Simulation summary

Formula  Symmetry  System  Functional  Remark  Result
K3SiTe3  C2/m, #12  -  GGA-PBEsol  -  calculated width of the largest electronic gap close to E_F 1.765 eV; calculated occupied-unoccupied gap 1.765 eV
Cr3V2ZrNb6  Cmmm, #65  -  MACE-MPA-0 (machine-learned potential)  -  bulk modulus B_0 165 GPa
GaAuZr6  Pm-3, #200  -  HSE12  -  electronic DOS in a window of about ±0.4 eV centered on the Fermi energy 0.596 states/eV per atom
Sc4Sb3Se  Pmm2  S substituting for Se, 1 in 4  rMS-RPBEl  doubtful: it includes the strain energy of another functional's geometry  substitution energy 0.0 eV